DFT results

LaNi2Ga in R-3m; hybrid DFT (HSE06); calculated band gap: 0.00 eV
cubic Ag3VTe4 in P-43m, under biaxial strain of +1% in the (110) plane; MN15-L; calculated band gap: 0.67 eV